{"compound": "La2Sb(110) slab", "space_group": "Pnnm, orthorhombic", "method": "DFT-PBE", "WF [eV]": 2.32}
{"compound": "Ti2HgN", "space_group": "P63/mmc", "system": "(10-12) surface", "method": "DFT-r2SCAN", "WF [eV]": 3.56}
{"compound": "NiSi2", "space_group": "Pnnm", "system": "(011) surface, no spin", "method": "DFT-r2SCAN", "WF [eV]": 4.68, "observed": "NiSi2 (Fm-3m): work function 5.03 eV"}
{"compound": "IrZr(110) slab", "space_group": "Pm-3m, cubic", "method": "DFT-r2SCAN", "WF [eV]": 3.81}
{"compound": "hcp Ru", "space_group": "P63/mmc", "system": "(10-10) surface", "method": "DFT-PBE", "WF [eV]": 4.78, "observed": "work function 4.6 eV (single crystal, (10-10) face, recommended from several methods)"}
{"compound": "TiRhAs", "space_group": "Pnma", "system": "(111) surface", "method": "DFT-r2SCAN", "WF [eV]": 4.20}
{"compound": "CsCl-type OsHf(100) slab", "method": "DFT-PBE", "WF [eV]": 3.50}
{"compound": "Be2CuNi(111) slab", "space_group": "Fm-3m, cubic", "system": "nonmagnetic calculation", "method": "DFT-PBE", "WF [eV]": 4.51}
{"compound": "CsY3Te4", "space_group": "R-3m", "system": "(0001) surface", "method": "DFT-PBE", "WF [eV]": 1.62}
{"compound": "GaPrSi(110) slab", "space_group": "I4_1md, tetragonal", "method": "DFT-r2SCAN", "WF [eV]": 3.64}
{"compound": "CsCl-type PdMg(111) slab", "method": "DFT-r2SCAN", "WF [eV]": 4.02}
{"compound": "Pt2Mg2Ba(112) slab", "space_group": "I4/mmm, tetragonal", "method": "DFT-r2SCAN", "WF [eV]": 3.29}
{"compound": "Ru2La3Ca(11-20) slab", "space_group": "P6/mmm, hexagonal", "method": "DFT-r2SCAN", "WF [eV]": 2.40}
{"compound": "Hf6Ti5N12", "space_group": "R-3m", "system": "(0001) surface", "method": "DFT-r2SCAN", "WF [eV]": 6.67}
{"compound": "BeSrSi(10-12) slab", "space_group": "P6_3/mmc, hexagonal", "method": "DFT-PBE", "WF [eV]": 3.20}
{"compound": "NiY(211) slab", "space_group": "Pm-3m, cubic", "system": "nonmagnetic calculation", "method": "DFT-r2SCAN", "WF [eV]": 3.04}